the reactant complex of the gas-phase ligand exchange Hf(N(CH3)2)3Cp + SiH2Cl2 → Hf(N(CH3)2)2CpCl + SiH2ClN(CH3)2 (calculated as a singlet) was studied in PW6B95-D3(BJ)//ωB97X-D3(BJ) (remark: not checked against measurements), where its enthalpy at 298 K with respect to the infinitely separated reactants equals -39.6 kJ/mol.